[GGA-PBEsol] Mg2AsTe2 (P63/mmc), pressurized to 1.5 GPa: DOS near EF (about ±0.2 eV) = 0.664 states/eV per atom
[LAK] MgPt (P213): DOS near EF (about ±0.2 eV) = 0.374 states/eV per atom
[RPBE] ZrTi2N3 (Immm): DOS near EF (about ±0.2 eV) = 0.427 states/eV per atom
[GGA-PBE] KNaInHg (P4/nmm): DOS near EF (about ±0.2 eV) = 0.586 states/eV per atom
[RPBE] WS3 (Pm-3m): DOS near EF (about ±0.2 eV) = 0.681 states/eV per atom, Fermi-surface average of vF = 4.929 10⁵ m/s, polycrystalline shear modulus in the Voigt-Reuss-Hill approximation = 42.12 GPa, aggregate Young's modulus Y (VRH) = 109.6 GPa, elastic stiffness c11 = 207.3 GPa, elastic stiffness c12 = 33.95 GPa
[r²SCAN] Mn2CoNi (P4/mmm): DOS near EF (about ±0.2 eV) = 0.412 states/eV per atom, spin polarization around the Fermi energy = 61.22 %, maximum local spin moment = 3.482 μB
[LDA] MoN (P63/mmc), (0001) in-plane biaxial strain of -0.8%: DOS near EF (about ±0.2 eV) = 0.380 states/eV per atom
[GGA-PBEsol] VZrCN (R3m): DOS near EF (about ±0.2 eV) = 0.440 states/eV per atom, Fermi-surface average of vF = 4.075 10⁵ m/s
[GGA-PBEsol] Fe7Ni (C2/m), uniaxial [100] strain of +1.6%: DOS near EF (about ±0.2 eV) = 0.866 states/eV per atom, spin polarization around the Fermi energy = -10.16 %, maximum local spin moment = 2.528 μB
[MS2] Ge2SbGaTe5 (P3m1), biaxially strained by +1.6% in the (0001) plane, cell otherwise fixed: DOS near EF (about ±0.2 eV) = 0.259 states/eV per atom
[optB88-vdW] TaO2 (P63/mmc): DOS near EF (about ±0.2 eV) = 0.876 states/eV per atom
[r²SCAN] Co3Pd2Ge2Si3 (Cmmm): DOS near EF (about ±0.2 eV) = 0.497 states/eV per atom
[LDA] NbGe2 (I4/mmm): DOS near EF (about ±0.2 eV) = 0.320 states/eV per atom, Fermi-surface average of vF = 6.855 10⁵ m/s
[RPBE] Mn3Fe3Sn2 (P4mm): DOS near EF (about ±0.2 eV) = 0.639 states/eV per atom, spin polarization around the Fermi energy = 12.55 %, maximum local spin moment = 2.230 μB
[LDA] TaWSe4 (P2/m): DOS near EF (about ±0.2 eV) = 0.499 states/eV per atom
[rev-vdW-DF2] TaWN2 (Pmm2): DOS near EF (about ±0.2 eV) = 0.397 states/eV per atom, Fermi-surface average of vF = 5.098 10⁵ m/s
[GGA-PBEsol] ZrN (P63/mmc), (0001) in-plane biaxial strain of +1.5%: DOS near EF (about ±0.2 eV) = 0.253 states/eV per atom, energy difference ΔE with respect to the unstrained lattice = 9.373 meV per atom, average in-plane stress (tensile positive) = 8.631 GPa
[r²SCAN] NbSSe, sheet, -0.75% biaxial strain in its plane: DOS near EF (about ±0.2 eV) = 0.899 states/eV per atom, energy difference ΔE with respect to the unstrained lattice = 1.810 meV per atom, mean in-plane stress (σxx + σyy)/2 (negative in compression) = -1.075 N/m
[revPBE] Ta2Se3S, sheet: DOS near EF (about ±0.2 eV) = 0.704 states/eV per atom
[optB88-vdW] GePbCSn (Pmm2): DOS near EF (about ±0.2 eV) = 0.271 states/eV per atom, Fermi-surface average of vF = 6.533 10⁵ m/s
[GGA-PBE] YZnSn (Imma): DOS near EF (about ±0.2 eV) = 0.587 states/eV per atom
[GGA-PBEsol] KLaFeTaO6 (P4mm), in the unit cell of KLaAlTaO6: DOS near EF (about ±0.2 eV) = 0.341 states/eV per atom, spin polarization around the Fermi energy = -53.20 %, maximum local spin moment = 2.244 μB
[GGA-PBE] Y2VN2O2 (P-6m2), pressurized to 2.5 GPa: DOS near EF (about ±0.2 eV) = 0.446 states/eV per atom, spin polarization around the Fermi energy = 83.25 %, maximum local spin moment = 0.585 μB
[GGA-PBE] ordered W1.5Mo1.5BP (Amm2), biaxially strained by +2% in the (001) plane, cell otherwise fixed: DOS near EF (about ±0.2 eV) = 0.568 states/eV per atom, energy difference ΔE with respect to the unstrained lattice = 17.83 meV per atom, average in-plane stress (tensile positive) = 10.29 GPa